Calculated properties

Within SevenNet-0 (machine-learned potential), Li5BiF8 in C2/m is found to have a modulus of rigidity (Hill average) of 18.16 GPa, a Hill Young's modulus E_H of 47.36 GPa, a ν (Hill average) of 0.304, a longitudinal wave velocity of the polycrystalline aggregate of 4.061 km s⁻¹, a polycrystalline shear wave velocity of 2.155 km s⁻¹ and a θ_D^el of 313.1 K. AlAs was studied in GW (G0W0@PBE), where its computed minimum direct band gap equals 2.954 eV. Experimentally, AlAs (F-43m) has a smallest direct gap of 3.03 eV (zinc blende, 300 K). Within HSE06, Zn4S3Te in P3m1 is found to have a computed minimum direct band gap of 1.243 eV. InSbO2 in P63/mmc was studied in v2-sregTM, where its computed energy band gap equals 0.00 eV. Fr2MoAgCl6 in Fm-3m was studied in optB88-vdW, where its magnetization M equals 0.30 Bohr magnetons per atom. Within HSE06, Zn2CdTeO6 in R3 (remark: doubtful) is found to have a reciprocal of the direction-averaged inverse hole effective mass of 1.960 m0. Within PBEsol, CrRh5 in Cmmm is found to have a magnetization M of 0.12 Bohr magnetons per atom. Hf8In in I4/mmm was studied in LDA (remark: doubtful: it includes the strain energy of another functional's geometry), where its enthalpy of formation equals -0.04 eV per atom.